Calculated properties

We ran r2SCAN meta-GGA on Cd2 Cs2 Cu2 S1 Se3 (Cm) (remark: doubtful: the cell and its end members may not have kept one structure) and found that its energy of mixing from CsCuCdSe2 and CsCuCdS2 in the Cmme structure is 1.448 meV/atom.